gas-phase ligand exchange NbH3Cp2 + AlCl3 → NbH3CpCl + AlCpCl2 by ωB97M-V//ωB97X-D3(BJ) → Eckart-barrier tunneling enhancement factor at the highest saddle point at 100 °C 1, Eckart-barrier tunneling enhancement factor at the highest saddle point at 200 °C 1, Eckart-barrier tunneling enhancement factor at the highest saddle point at 300 °C 1, Eckart-barrier tunneling enhancement factor at the highest saddle point at 400 °C 1
zinc-blende BN, Co substitutional on B (Co_{B}), charge -1, spin 3/2, about Td symmetry, nucleus: Co with 4 N at 1.82 Å, part of the defect and with the most spin by r2SCAN on HSE06 geometries (remark: not checked against measurements) → ⁵⁹Co nuclear quadrupole coupling constant 0.00 MHz
α-cristobalite SiO₂(101) surface with 4.9 single silanol groups/nm², reaction O-Zr(NEtMe)3* + NH2 → O-Zr(NEtMe)2(NMeCHMe)* + NH3 (hydrogen abstraction by a radical; following O-H* + Zr(NEtMe)4 → O-Zr(NEtMe)3* + HNEtMe; the grafted Zr is bonded to one O and one OH of the surface), 1.63 nm² cell by r2SCAN+rVV10 (remark: no other adsorption site was searched) → ZPE correction to the pre-reaction adsorption energy 0.05 eV
short-circuited TiN(111)/Pca2_1-Hf₀.₅Zr₀.₅O₂(001)/TiN(111) heterostructure with each electrode terminated by its Ti plane, 8 cation planes thick, ordered alloy, rock-salt TiN strained to fit the film, single domain, polarization counted from cubic fluorite, with Si in place of all the outermost cations at its top interface, polarized away from the top interface by LDA on r2SCAN+rVV10 geometries (remark: not checked against measurements; an interface reacted; the film became distorted at an interface) → electric field across the film thickness (negative when opposing the polarisation) -6.5 MV/cm
MoCl₅* → MoCl₄* + Cl* on Mo-precovered, Si-terminated Mo₃Si(110) (17.7 Mo/nm²), 1.35 nm² cell by rev-vdW-DF2 (remark: a reactant or product has no intact minimum; further bonds break past the saddle) → d_TS(Mo-Cl), breaking bond 3.06 angstrom, absolute value of the transition-state imaginary frequency, frozen slab 69 cm^-1, net adsorbate charge at the transition state from Bader analysis -1.95 e, ZPE correction to the forward barrier -0.01 eV
the aqueous cleavage of the Si-Si bond of SiF3-SiH2CH3 (a cluster model of carbon-doped silicon) by HF, 3 further explicit waters, etchant at 1 mol/L, associative path by ωB97M-V/SMD//B3LYP-D4 (remark: this method missed its lab check) → gas-phase ΔE_el part of the activation Gibbs energy at 25 °C 93.8 kJ mol⁻¹, contribution of implicit solvation to the free energy of activation at 25 °C -13.1 kJ mol⁻¹, ZPE correction to the activation free energy at 25 °C -3.4 kJ mol⁻¹, thermal enthalpy component of the free energy barrier at 25 °C 0.6 kJ mol⁻¹, activation entropy term −TΔS‡ at 25 °C 49.8 kJ mol⁻¹
La3Rh4Ge4 (Immm), r2SCAN structure, axes a < b < c by DFT-HSE06 → ⟨v_F⟩ 4.68 ×10⁵ m/s
amorphous Ga-Zn oxide (Ga:Zn = 2:1), O atom (bonded to 2 Ga and 1 Zn; 2.73 Å from the defect) at interstitial H (charge +1; as a hydroxyl; nearest metals Ga at 2.3 Å, Zn at 2.5 Å, Zn at 2.5 Å, Ga at 2.9 Å and Ga at 3.1 Å) by DFT-r2SCAN (remark: such values missed their lab check; a learned potential made the glass) → C_Q(¹⁷O) 5.08 MHz, EFG asymmetry parameter η 0.83
cleavage of the Ge-H bond of Ge(SiH₃)₃-H (a cluster model of SiGe) by OH⁻ with N(CH₃)₄⁺ in aqueous solution, 3 further explicit waters, etchant at 1 mol/L, its parts already together, direct path with no adduct by PBE0-D3(BJ)/SMD//B3LYP-D4 (remark: this method missed its lab check; rough, as its top isn't a saddle; ωB97M-V's barriers for Ge and SiGe are far above those from measured etch rates) → ΔG‡ at 25 °C (maximum rise in G from the reactants or any prior minimum) 121.8 kJ mol⁻¹, log10 of the per-bond transition state theory rate in s⁻¹ at 25 °C with 1 M preformed etchant complex -8.5
P substituting for Mo at the coincidence interface of tetragonal MoSi2(110) with TiN(001), one solute atom per 1.06 nm², matched at 6:12 surface cells, rotated by 1.7°, TiN strained by 2.7% and -3.8% by RPBE (remark: not checked against measurements; an idealized interface, with no sites tried inside the TiN; the solute relaxes over 1 Å off that site) → solute binding energy at the most stable site relative to a substitutional site in bulk MoSi₂, negative if bound -3.46 eV
amorphous In-Zn oxide (In:Zn = 1:5), O atom (bonded to 1 In and 3 Zn; 3.11 Å from the defect) at an O vacancy (charge +2; the missing O was bonded to 1 In and 3 Zn; nearest metals Zn at 2.0 Å, Zn at 2.2 Å, Zn at 2.5 Å, In at 2.6 Å and In at 3.3 Å) by DFT-r2SCAN (remark: such values missed their lab check; a learned potential made the glass) → C_Q(¹⁷O) -1.65 MHz, EFG asymmetry parameter η 0.59
Mo(CO)₆/H₂O process for Mo, Mo(CO)₆(g) + 3 H₂O(g) → Mo(s) + 3 CO₂(g) + 3 CO(g) + 3 H₂(g) by r2SCAN+rVV10//rev-vdW-DF2 (remark: this method missed its lab check, putting depositions too far uphill) → electronic energy change of the reaction, ΔE 3.02 eV, reaction free energy ΔG(T = 200 °C, p_i = 1 bar for each gas) -0.50 eV, reaction free energy ΔG(T = 300 °C, p_i = 1 bar for each gas) -1.10 eV, reaction free energy ΔG(T = 400 °C, p_i = 1 bar for each gas) -1.69 eV
α-Al₂O₃, complex formed by a Zr substitutional on Al and an Y substitutional on Al (Zr_{Al}–Y_{Al}), charge 0, spin 1/2, about C3 symmetry, nucleus: Al with 6 O at 1.84 to 2.01 Å, 3.52 Å from the atom with the most spin, mean of 3 alike by DFT-HSE06 (remark: the isotropic part lacks core polarization) → isotropic hyperfine parameter a for ²⁷Al 3.63 MHz, ²⁷Al anisotropic hyperfine constant b (A∥ = a + 2b) 0.56 MHz
a parallel bilayer of Bi2SeTe2 in AbCaB CaBcA stacking, sites lettered from the bottom, anions in capitals by HSE06 on r2SCAN+rVV10 geometries (remark: not checked against measurements) → E_VBM − E_vac (top-side vacuum, k at 0.08 of Γ→K) -5.512 eV, layer-projected weight of the valence band maximum (VBM) on layer 1 from the bottom 50 %, layer-projected weight of the valence band maximum (VBM) on layer 2 from the bottom 50 %, conduction band minimum at Γ relative to the top vacuum level -4.498 eV, fraction of the CBM probability density in layer 1 from the bottom 50 %, fraction of the CBM probability density in layer 2 from the bottom 50 %
a single Sn adatom at an A step (with a square microfacet) of Re(0001) by transition-state theory on RPBE with r2SCAN+rVV10's prefactor (remark: the same calculation in r2SCAN+rVV10 missed its lab check on barriers) → per-path rate constant for interlayer hopping down the step at 25 °C 4e+09 s⁻¹, per-path rate constant for interlayer hopping down the step at 100 °C 1.3e+10 s⁻¹, per-path rate constant for interlayer hopping down the step at 250 °C 5.2e+10 s⁻¹
gallium zinc oxide (amorphous, 1 Ga per 2 Zn), O atom (bonded to 2 Ga and 1 Zn; 2.81 Å from the defect) at interstitial H (charge -1; as H on metal; nearest metals Ga at 1.6 Å, Ga at 2.4 Å, Zn at 3.0 Å, Zn at 3.2 Å and Zn at 3.3 Å) by LAK on r2SCAN geometries (remark: such values missed their lab check; a learned potential made the glass; usually not the lowest form at this charge; includes a lasting rearrangement of the glass) → C_Q(¹⁷O) 4.38 MHz
gas-phase protolysis TaH3Cp2 + CH3SH → TaH2(CH3S)Cp2 + H2 by ωB97X-D3(BJ) → reaction entropy ΔS_r (298 K, 1 bar) -51.1 J/(mol K), zero-point energy correction to the reaction enthalpy -8.3 kJ mol⁻¹
indium zinc oxide (amorphous, 1 In per 1 Zn), In atom (bonded to 5 O; 3.93 Å from the defect) at an O vacancy with one H 2.0 Å away (charge -1; as H on metal; the missing O was bonded to 1 In and 3 Zn; the metals nearest to the vacant site are In at 1.6 Å, Zn at 1.9 Å, Zn at 2.1 Å, Zn at 2.6 Å and Zn at 3.3 Å) by DFT-r2SCAN (remark: such values missed their lab check, which had only other elements; a learned potential made the glass; it may ionize in a larger cell; metals trap two of the electrons, and in HSE06 such forms are almost never as stable as charge +1; the sign means little, as η is near 1) → ¹¹⁵In nuclear quadrupole coupling constant (C_Q) -170 MHz, EFG asymmetry parameter η 0.92
free-standing (001) slab of tetragonal (P42/nmc) ZrO₂ with 6 cation layers, indexed on a 3.6 × 3.6 × 5.2 Å cell, with 1 HF taken up on each face per 26 Å² cell by one-shot HSE06 on r2SCAN+rVV10 orbitals and geometries (remark: not checked against measurements; the film left that phase as it relaxed, and what it became depends on the search; the bare film is only metastable) → adsorption energy per HF relative to the bare film (negative if favorable) -2.152 eV
4H-SiC(000-1), with one H on each top C atom, after replacing 9.2 H per nm² by Br, removal of one surface atom as CBr4(g), 0.98 nm² cell by r2SCAN+rVV10 (remark: not checked against measurements; a rebuilt layer, which a real surface needn't reach; an upper bound; on the hexagonally stacked one of this polytype's two terraces) → minimum removal energy over the sites sampled, any ligands coming from the surface 8.84 eV
bare rutile TiO2(110), C atom (in C2H5Zn; bonded to 3 H and C) of the adsorbed product of the step ZnEt2 → ZnEt* + Et*, coverage 0.87 per nm² by r2SCAN on r2SCAN+rVV10 geometries (remark: the product may have lower forms) → initial-state Bader charge of C (no core hole) 0.04 e, C Bader charge (core-hole state, incl. hole charge) -1.10 e, ΔN_Bader of the adsorbate (core-hole state minus ground state, overestimates charge transfer) 0.14
AlCl₂* dissociation to AlCl* + Cl* on the (110) face of Al-terminated D0₂₃ (ZrAl3-type) ZrAl₃ by rev-vdW-DF2 → d_TS(Al-Cl), breaking bond 3.08 angstrom, absolute value of the transition-state imaginary frequency, frozen slab 79 cm^-1, net adsorbate charge at the transition state from Bader analysis -0.97 e, ZPE correction to the forward barrier -0.01 eV
Si_C near the interface of SiO₂ on polar 4H-SiC faces, structure model 3, 5.8 Å into the 4H-SiC from interface 2, the C face, (000-1), of 4H-SiC against SiO2, at a site bonded to 4 Si, Fermi level at the VBM of 4H-SiC, against Si and graphite by HISS (remark: one site in one model; not checked against measurements) → formation energy (q = +2) 4.34 eV, formation energy (q = +1) 4.12 eV, formation energy (q = 0) 4.60 eV
indium gallium oxide (amorphous, 1 In per 2 Ga), O atom (neighbours Ga at 1.87 Å (which has 4 O), Ga at 1.88 Å (4 O), Ga at 1.97 Å (4 O)), defect-free, quenched sample 8, 1 eV broadening, energy scale calibrated to ZnO's measured peak by r2SCAN with a full core hole (remark: such values missed their lab check; a learned potential made the glass) → O K-edge absorption threshold (taken at a cross-section of 0.25 Mb) 533.09 eV, centroid energy of the O K-edge absorption spectrum between 528 and 548 eV 538.53 eV, energy of the 1st of 2 peaks in the oxygen K-edge X-ray absorption spectrum 534.9 eV, energy of the 2nd of 2 peaks in the O K-edge XANES 546.4 eV
bare Si(100) in the p(2×2) buckled-dimer reconstruction, surface Si atom (bonded to 3 Si, and to N of the adsorbate; 0.3 Å below the adsorbate-free surface's top heavy atom; one of 2 alike) beside the adsorbed product of the step Ti(NMe2)4 → Ti(NMe2)3* + NMe2*, coverage 0.85 per nm² by r2SCAN ΔSCF on r2SCAN+rVV10 geometries (remark: its lab check passed, but had no case like this; the product may have lower forms) → Si 2p3/2 core ionization energy (relative to the vacuum level of the surface with no adsorbate, calibrated using one experimental peak) 104.75 eV, E_B(Si 2p3/2) − E_B(substrate Si 2p3/2) 0.50 eV, initial-state contribution to the Si 2p3/2 core-level shift relative to the substrate peak 0.28 eV, Si 2p3/2 final-state shift vs. the substrate line 0.22 eV
Si dangling bond (backed by one Ge, one O and one Si) with B in place of the Si near the interface of HfO2/SiO2 on Si0.5Ge0.5(001) strained to Si, 0.6 Å into the Si0.5Ge0.5 from interface 1, the upper (001) face of Si0.5Ge0.5 against SiO2 by DFT-HSE06 (remark: one site in one model; shallow levels aren't counted) → thermodynamically stable charge state for all Fermi levels in the Si₀.₅Ge₀.₅ gap 0.00 e
HfZrO4 (Pc), Ta on Hf's site next to a vacancy of Hf, polar orthorhombic phase, Hf and Zr in alternate (001) planes, charge -1, atom: O with 1 O at 1.48 Å and 1 Zr at 2.14 Å, 1.7 Å from the defect by r2SCAN ΔSCF (remark: such values missed their lab check) → O 1s binding energy shift with respect to the corresponding site in the pristine bulk 1.23 eV, O 1s binding energy minus its site-averaged value in the defect-free lattice 1.01 eV, initial-state term of ΔE_B(O 1s) (defective minus perfect crystal, same site) 1.12 eV, final-state contribution to the O 1s core-level shift relative to the same site in the perfect crystal 0.11 eV
heavily selenium-doped BAs (F-43m, 2.3×10²¹ dopant atoms/cm³ on 6.25% of the arsenic sites), periodic array of neutral dopants, at the undoped r2SCAN lattice, no spin-orbit coupling by LAK on r2SCAN geometries (remark: the same calculation in HSE06 missed its lab check) → rigid-band conductivity effective mass of the pure host at the same free-electron density 0.419 m₀, unscreened free-carrier plasma energy from rigid filling of the undoped host's conduction bands to the same electron concentration 2.74 eV
the gas-phase silylation MoBr4 + Si2Cl6 → Mo(SiCl3)Br3 + SiBrCl3 by r2SCAN-D4//ωB97X-D3(BJ) (remark: not checked against measurements) → activation enthalpy at 298 K relative to the separated reactants on the triplet surface 173.2 kJ mol⁻¹
polar-oriented Al₀.₂₅Ga₀.₇₅N with SiO₂ overlayers, added F atom (bonded to 2 Ga at 1.99 to 2.16 Å with an angle of 90°; 0.5 Å into the amorphous SiO2 from the interface at the metal face (0001) of Al0.25Ga0.75N) at a Ga dangling bond (backed by three N) with added F (charge 0; 0.2 Å into the Al0.25Ga0.75N from the interface at the metal face (0001) of Al0.25Ga0.75N) in a stack by PBEsol ΔSCF on HSE06 geometries (remark: atoms' shifts narrowly missed their lab check; one small model of the interface) → F 1s BE referenced to the Al₀.₂₅Ga₀.₇₅N VBM (calibrated to a single experimental peak) 683.03 eV
OH/H-terminated Ge(100)-(2×1) (one of each per dimer, all OH on the same side of the dimer row), In atom (in C2H6In; bonded to 2 C, and to 2 O of the surface) of reacted InMe3 (split into C2H6In (on O) and CH3 (on Ge)), coverage 0.78 per nm² by PBEsol ΔSCF on r2SCAN+rVV10 geometries (remark: its lab check passed, but had no case like this; its calibration, in a metal, may not carry over; other products may be lower) → In 3d5/2 core ionization energy (relative to the vacuum level of the surface with no adsorbate, calibrated using one experimental peak) 449.46 eV
Si3≡Si• dangling bond near the HfO₂/Si(001) interface, 0.7 Å into the Si from interface 2, the lower (001) face of Si against HfO2, total charge 0, reaction: Si-H + H′2 → Si-H′ + HH′ by RPBE (remark: one path at one site in one model; the same calculation in HSE06 missed its lab check) → activation energy of the forward reaction 1.78 eV, E_a,rev 1.36 eV, energy difference between final and initial states, E_f − E_i 0.42 eV